First-principles data

We ran DFT-PBEsol on Ti(Ta) in Al3Mn4Ta in P4/mmm, tetragonal (on 1 of 4 sublattice sites) and found that its DOS within ~0.4 eV of EF is 0.855 states/eV per atom, its spin polarisation of the electronic states near the Fermi level is -67.17 %, its net spin magnetisation per cell is 23.16 Bohr magnetons and its highest spin moment of any atom is 1.949 Bohr magnetons.
We ran BLYP on CHfSbZr in P63mc, hexagonal and found that its DOS within ~0.4 eV of EF is 0.478 states/eV per atom.
When Hf4Ni7PdSn4 in P-43m, cubic is calculated with DFT-HSE06, the DOS within ~0.4 eV of EF is 0.308 states/eV per atom and the ΔH_mix relative to HfPd2Sn (Fm-3m) and HfNi2Sn (Fm-3m) is 11.06 meV per atom.
We ran DFT-HSE06 on Ga(Cr)^{0} in Cr2GaS8Ti2 in Imm2, orthorhombic (26 atoms per supercell) and found that its DOS within ~0.4 eV of EF is 0.017 states/eV per atom, its net spin magnetisation per cell is 11 Bohr magnetons and its highest spin moment of any atom is 2.913 Bohr magnetons.
We ran DFT-PBEsol on In(Ga) in GaHfMgRh in F-43m, cubic (on 1 of 8 sublattice sites) and found that its DOS within ~0.4 eV of EF is 0.451 states/eV per atom.
We ran r2SCAN+rVV10 on Mg(Mn) in L21 Cu2InMn (on 1 of 8 sublattice sites) and found that its DOS within ~0.4 eV of EF is 0.323 states/eV per atom, its spin polarisation of the electronic states near the Fermi level is -16.65 % and its highest spin moment of any atom is 4.086 Bohr magnetons.
When Co(Zn)^{0} (site 2 of 3) in Co6MgZn6 in Immm, orthorhombic (26 atoms per supercell) is calculated with DFT-PBEsol, the DOS within ~0.4 eV of EF is 0.917 states/eV per atom, the spin polarisation of the electronic states near the Fermi level is -56.06 %, the net spin magnetisation per cell is 16.92 Bohr magnetons and the highest spin moment of any atom is 1.498 Bohr magnetons.
We ran LAK on In(W) in AlO4W in Cmmm, orthorhombic (on 1 of 4 sublattice sites) (remark: doubtful: a missing or small moment may come from starting with too little spin, or none) and found that its DOS within ~0.4 eV of EF is 0.120 states/eV per atom.
We ran optB88-vdW on Al2Ti in P63/mmc, hexagonal and found that its DOS within ~0.4 eV of EF is 0.507 states/eV per atom.
When Al substituting for Co in WRh2Co in Amm2 (1 in 8) is calculated with DFT-HSE06, the DOS within ~0.4 eV of EF is 0.390 states/eV per atom, the spin polarisation of the electronic states near the Fermi level is 14.84 %, the net spin magnetisation per cell is 10.55 Bohr magnetons and the highest spin moment of any atom is 2.130 Bohr magnetons.
In the lab, Co2MnGa (Fm-3m) shows an ordered moment of 3 μB (L21, for Mn). We ran DFT-r2SCAN on Heusler Co2MnGa in Fm-3m and found that its DOS within ~0.4 eV of EF is 0.784 states/eV per atom, its spin polarisation of the electronic states near the Fermi level is 8.88 % and its highest spin moment of any atom is 3.016 Bohr magnetons.
When Au(Pt) (site 3 of 4) in Fe4MnNiPt4 in P4mm, tetragonal (x_Au = 12.5%) is calculated with DFT-r2SCAN (remark: not the ground state), the DOS within ~0.4 eV of EF is 0.601 states/eV per atom, the spin polarisation of the electronic states near the Fermi level is -53.88 %, the net spin magnetisation per cell is 37.18 Bohr magnetons and the highest spin moment of any atom is 3.870 Bohr magnetons.
We ran r2SCAN+SOC on Y(i)^{0} in Al9SrY2 in R-3m, rhombohedral (48 atoms per supercell) and found that its DOS within ~0.4 eV of EF is 0.440 states/eV per atom.
We ran r2SCAN+SOC on As2Bi3La6Sb in P-1, triclinic and found that its DOS within ~0.4 eV of EF is 0.182 states/eV per atom.
We ran DFT-PBEsol on Al4CoTi in Amm2, orthorhombic and found that its DOS within ~0.4 eV of EF is 0.564 states/eV per atom.
When CrB-type ScSi is calculated with vdW-DF3-opt1, the DOS within ~0.4 eV of EF is 0.529 states/eV per atom.
When a neutral Bi vacancy in BaZn2Bi2 in I4/mmm (25-atom cell) is calculated with DFT-r2SCAN, the DOS within ~0.4 eV of EF is 0.261 states/eV per atom.
When WRu3Ge4 in R3 is calculated with HSE12s, the DOS within ~0.4 eV of EF is 0.444 states/eV per atom.
We ran DFT-HSE06 on V(Si)^{0} (next to 1 Co, 3 Ni, 3 Pt and 3 Si) in CoNiPtSi3 in R3m, rhombohedral (24 atoms per supercell) and found that its DOS within ~0.4 eV of EF is 0.359 states/eV per atom.
When Mo(Mn) in MnPt3Si4Y2 in P-4m2, tetragonal (on 1 of 4 sublattice sites) is calculated with DFT (LDA), the DOS within ~0.4 eV of EF is 0.483 states/eV per atom, the spin polarisation of the electronic states near the Fermi level is -10.60 %, the net spin magnetisation per cell is 8.235 Bohr magnetons and the highest spin moment of any atom is 2.830 Bohr magnetons.
When Al8Ni6Zn in R-3, rhombohedral is calculated with rVV10+U (remark: doubtful), the DOS within ~0.4 eV of EF is 0.325 states/eV per atom.
We ran DFT-HSE06 on Hf(Nb) (site 2 of 2) in C5Nb2Ti2W in R3m, rhombohedral (on 1 of 8 sublattice sites) (remark: doubtful: the cells may differ in a second way, such as a distortion that only some of them made, so their differences needn't come from the stated change) and found that its DOS within ~0.4 eV of EF is 0.224 states/eV per atom.
When W(Se)^{0} (site 3 of 4) in MoNb2Se8W in P-6m2, hexagonal (36 atoms per supercell) is calculated with rVV10, the DOS within ~0.4 eV of EF is 0.364 states/eV per atom.
When Zr(Re)^{0} in ReSe4Zr in P-1, triclinic (36 atoms per supercell) is calculated with DFT-r2SCAN, the DOS within ~0.4 eV of EF is 0.365 states/eV per atom.
When In4N2PAs in P1 is calculated with SOGGA, the DOS within ~0.4 eV of EF is 0.143 states/eV per atom.
We ran DFT-HSE06 on Zn(In) in BiGe2InTe5 in P3m1, trigonal (on 1 of 4 sublattice sites) and found that its DOS within ~0.4 eV of EF is 0.141 states/eV per atom.
When a neutral Ga vacancy in Ti4GaC2 in Cmcm (42-atom cell) is calculated with DFT-r2SCAN, the DOS within ~0.4 eV of EF is 0.549 states/eV per atom.
We ran DFT-r2SCAN on a 2D sheet of PtS2Se2Ta and found that its DOS within ~0.4 eV of EF is 0.487 states/eV per atom.
When Si(Ge) (site 1 of 3) in Au3Ba2Ge4Mg in P-4m2, tetragonal (on 1 of 16 sublattice sites) is calculated with r2SCAN+D3(BJ)-ATM+SOC, the DOS within ~0.4 eV of EF is 0.354 states/eV per atom.
We ran optB88-vdW on Al(Co)^{0} in Al2CoTa in P4/mmm, tetragonal (32 atoms per supercell) and found that its DOS within ~0.4 eV of EF is 0.443 states/eV per atom, its spin polarisation of the electronic states near the Fermi level is 0.95 %, its net spin magnetisation per cell is 0.644 Bohr magnetons and its highest spin moment of any atom is 0.157 Bohr magnetons.
We ran DFT-PBEsol on H(i)^{0} in AlCNbZr in P-6m2, hexagonal (32 atoms per supercell) and found that its DOS within ~0.4 eV of EF is 0.355 states/eV per atom.
We ran vdW-DF-cx on Au(Pt) in skutterudite Ge12Pt4Sr (x_Au = 25%) (remark: doubtful: the average over energy may be far from the value at the Fermi level itself, and can even change the other way) and found that its DOS within ~0.4 eV of EF is 0.445 states/eV per atom.